Calculated properties

1. amorphous InGaZnO4 of low density (5.53 g/cm³), O atom (bonded to 1 In, 1 Ga and 1 Zn; to 2 In, 1 Ga and 1 Zn without the defect; 2.88 Å from the defect) at an O vacancy holding one H (charge -1; as H on metal; the missing O was bonded to 2 In, 1 Ga and 1 Zn; nearest metals Zn at 1.6 Å, In at 2.0 Å, In at 2.7 Å, Ga at 3.3 Å and Zn at 3.4 Å): LAK on r2SCAN geometries (remark: such values missed their lab check; a learned potential made the glass; metals trap two of the electrons, and in HSE06 such forms are almost never as stable as charge +1; includes a lasting rearrangement of the glass; the sign means little, as η is near 1) oxygen-17 quadrupolar coupling C_Q -5.24 MHz
2. methylated a-SiO2 (SiOCH model) with 2.8 Si-CH3 and 1.4 OH per nm², reaction C6H15OSi* + H* → C6H16OSi at a full inhibitor layer of butyl(dimethylamino)dimethylsilane (bound by SiMe2(nBu)(NMe2) + H* → SiC6H15* + C2H7N; 0.7 per nm²), 1.45 nm² cell: HSE06-D3(BJ)//r2SCAN+rVV10 (remark: r2SCAN+rVV10 missed its lab check on layers' densities and losses; from a constrained structure, not a true saddle; one patch of a glass that a learned potential made; the products lie above the transition state; the saddle may be that of another motion; the slab may have a lower form) activation barrier 5.91 eV